Calculated properties

According to CCSD(T)//ωB97X-D3(BJ), the gas-phase silylation Ni(CH2CHCH2)2 + SiH4 → Ni(CH2CHCH2)(SiH3) + CH3CHCH2 (remark: not checked against measurements; the saddle lies below the separated products; a large T1 diagnostic; its basis overbinds saddles with such heavy atoms, so the barrier is probably too low) has a ΔH‡(298 K) relative to separated reactants on the singlet surface of 54.4 kJ mol⁻¹.
At the CCSD(T)//PBE0-D3(BJ) level, the gas-phase reaction InEt3 + H2S → InEt2(SH) + C2H6 (remark: not checked against measurements; the barrier from the reactants' complex may be much higher) shows a one-step enthalpic barrier at 298 K, measured from the isolated reactants of 30.0 kJ mol⁻¹.
According to ωB97M-V//PBE0-D3(BJ), the gas-phase reaction Ru(Me-amd)2(CO)2 + NH3 → Ru(NH2)(Me-amd)(CO)2 + HMe-amd (Me-amd: N,N'-dimethylacetamidinato) (remark: not checked against measurements; the saddle lies below the separated products; the reactants first form a complex; the barrier from the reactants' complex may be much higher) has a one-step enthalpic barrier at 298 K, measured from the isolated reactants of -11.6 kJ mol⁻¹, a one-step Gibbs activation energy at 298 K and 1 bar with respect to the free reactants of 40 kJ mol⁻¹, a one-step Gibbs activation energy at 500 K and 1 bar with respect to the free reactants of 73 kJ mol⁻¹ and a one-step Gibbs activation energy at 700 K and 1 bar with respect to the free reactants of 104 kJ mol⁻¹.
According to CCSD(T)//PBE0-D3(BJ), the gas-phase reaction WO2Cl2 + H2O → WO2Cl(OH) + HCl (remark: not checked against measurements; the barrier from the reactants' complex may be much higher) has a one-step enthalpic barrier at 298 K, measured from the isolated reactants of 43.4 kJ mol⁻¹.
At the PW6B95-D3(BJ)//ωB97X-D3(BJ) level, the vapor-phase ligand metathesis of Co(CH2CHCH2)(CO)3 with SiH2Cl2 giving CoCl(CO)3 and SiH2ClCH2CHCH2 (remark: not checked against measurements; part of the path wasn't followed, so the barrier may be higher) shows a ΔH‡(298 K) relative to separated reactants on the singlet surface of 116.9 kJ mol⁻¹.
At the r²SCAN-D4//ωB97X-D3(BJ) level, the gas-phase protolysis Ni(CH2CHCH2)2 + CH3OH → Ni(CH2CHCH2)(CH3O) + CH3CHCH2 (remark: the same calculation in ωB97M-V missed its lab check on activation energies; the saddle lies below the separated products; part of the path wasn't followed, so the barrier may be higher) shows a ΔH‡(298 K) relative to separated reactants on the singlet surface of 31.0 kJ mol⁻¹.
At the ωB97M-V//PBE0-D3(BJ) level, the gas-phase reaction GaCl2(OtBu) → GaCl2(OH) + Me2C=CH2 (remark: not checked against measurements) shows a one-step activation enthalpy at 298 K of 226.0 kJ mol⁻¹, a ΔG^‡ for one step at 298 K, 1 bar of 220 kJ mol⁻¹, a ΔG^‡ for one step at 500 K, 1 bar of 217 kJ mol⁻¹ and a ΔG^‡ for one step at 700 K, 1 bar of 213 kJ mol⁻¹.
According to CCSD(T)//ωB97X-D3(BJ), the protolytic elimination of HI from HfI4 + HCl to form HfClI3 in the gas phase (remark: the same calculation in ωB97M-V missed its lab check on activation energies; its basis overbinds saddles with such heavy atoms, so the barrier is probably too low) has a ΔH‡(298 K) relative to separated reactants on the singlet surface of 26.9 kJ mol⁻¹.